Computed values

Compound, Symmetry, System, Method, Remark, Result
Ni3Si4, C2/m, -, HISS, -, theoretical band gap 0.00 eV
MgPt2Ni, I4/mmm, -, r2SCAN+rVV10, -, density of states within about 0.2 eV of the Fermi level 0.679 states/eV per atom; mean Fermi velocity 3.652 10⁵ m/s; spin polarisation near the Fermi level -60.78 %; largest spin moment on one atom 1.051 μB
Li3Ag4Au4, Cm, -, DFT-PBEsol, -, theoretical band gap 0.00 eV
Ba₃In₂O₄S₂, I4/mmm, -, HISS, -, theoretical smallest direct gap 1.912 eV
Pb4SnTe5, I4/mmm, -, r2SCAN+rVV10, -, hole mass (harmonic mean over directions) 0.117 m_e
FrPbBi, Imm2, "(010) face, d_slab = 14.3 Å", hybrid DFT (HSE06), -, electron affinity 2.52 eV
1T-NbS₂, -, "Nb-site vanadium, 1/9 substitution", mBEEF, doubtful, net spin moment of the cell 2.526 μB
CdMg₄ZnO₆, Cm, -, DFT (r2SCAN), -, volume 12.5 Å³ per atom